Simulation summary

We ran r²SCAN, of the electrons alone, at long wavelengths on ScTaO4 (I41/a, #88) and found that its Δn is 0.107 and its index of refraction is 2.220.
When PbCuCrS3 (Cmcm, #63) is calculated with r²SCAN+rVV10, the magnetic moment is 0.50 μ_B/atom.
When HfPd2Ag3 (P4/nmm) is calculated with DFT (r2SCAN), the volume is 16.8 Å3/atom.
When the (110) surface of Ba4Pd6Sb17 (I-43m) is calculated with DFT (r2SCAN) (remark: perhaps lowered by a distortion), the surface energy σ is 0.12 J/m^2.
We ran r²SCAN+rVV10 on Cu2TiTe3 (Imm2, #44) and found that its calculated band gap is 0.49 eV.
When MgCr2O4 (Cmcm, #63) is calculated with Boltzmann equation in r²SCAN+U (remark: without scattering by spins), the average lattice thermal conductivity at 600 K (r2SCAN+U) is 5.70 W/(m·K).
We ran Meep, on r²SCAN on CoMn5S4 (Pm, #6) (gap: own, wavelength: 193, period: 100, width: 30, height: 150) and found that its polarization extinction ratio (PER) of the wire grid at 193 nm is 29.9 dB and its WGP transmittance at 193 nm is 27 %.
We ran G₀W₀@r²SCAN on BiSiSe2 (R-3m, #166) and found that its G0W0 electron lifetime at 2 eV is 4.3 fs, its hot-electron inelastic mean free path at 2 eV calculated with G0W0 is 2.2 nm, its hot-electron inelastic mean free path at 5 eV calculated with G0W0 is 1.3 nm, its G0W0 quasiparticle lifetime of holes 2 eV below the Fermi level is 14.8 fs and its G0W0 hole inelastic mean free path at 2 eV is 8.5 nm.